Simulation summary

Formula	Space group	Case	Theory	Remark	Substitution energy [eV]
EuNiSi₂	Cmcm, No. 63	calcium-for-europium substitution (Ca_Eu), site fraction 1/8	MACE-MPA-0 (machine-learned potential)	not the ground state	0.31
CaCuO₂	P4/mmm, No. 123	tantalum-for-calcium substitution (Ta_Ca), site fraction 1/8	PET-OMAD-S (machine-learned potential)	-	-0.51
In2Ga3AlAs6	Pmm2	Sn substituting for As (site 4 of 4), 1 in 12	WC	doubtful: it includes the strain energy of another functional's geometry	1.27
InGa₃Se₄	Pmm2, No. 25	antimony-for-selenium substitution (Sb_Se) (site 2 of 4), site fraction 1/16	HSE06+D3(BJ)	doubtful: it includes the strain energy of another functional's geometry	2.51